Simulation summary

## MgHg2Se2S in No. 36
r²SCAN+rVV10 results
shear elastic modulus: 14 GPa
Young's modulus E: 39 GPa

## KTaO3 in No. 221, wavelength: 589
HSE06 with independent particles, at 589 nm results
HSE06 refractive index at 589 nm (for photon energies below the direct gap): 2.11
Δn at 589 nm (HSE06 bands, for hν < direct E_g): 0.000

## natisite-type Na2TiGeO5
AMSET without the carriers' screening of phonons (r²SCAN's bands fitted to HSE06's, with spin-orbit coupling) results
POP share of the total hole scattering rate at 900 K (pure crystal): 98 %
ratio of the maximum p-type power factor along the best axis to the worst-axis power factor at the same carrier concentration (AMSET, 900 K): 31.0
maximum p-type power factor along the best axis at 900 K from AMSET: 1.8 μW/(cm K²)
p-type conductivity at p = 10¹⁹ cm⁻³ and 900 K (AMSET): 0.00 S/cm
AMSET-calculated mobility at 900 K for a hole concentration of 10¹⁹ cm⁻³: 0.0 cm²/Vs

## Sc5SbSe5 in No. 12
Eliashberg theory (on r²SCAN's linear response, with PBEsol's spin-orbit correction) results
Sommerfeld coefficient γ (r2SCAN, SOC-corrected where applicable): 12.63 mJ/(mol K²)
anisotropic Migdal–Eliashberg critical temperature T_c (r²SCAN, SOC-corrected where applicable): 0.0 K
electron-phonon coupling parameter λ_el-ph: 0.29
superconducting transition temperature from isotropic Eliashberg theory: 0.0 K
electron–phonon coupling constant times mean square phonon energy (r2SCAN, including any spin–orbit correction): 132 meV²
logarithmic average phonon frequency ω_log in r2SCAN, including any spin-orbit correction: 19.1 meV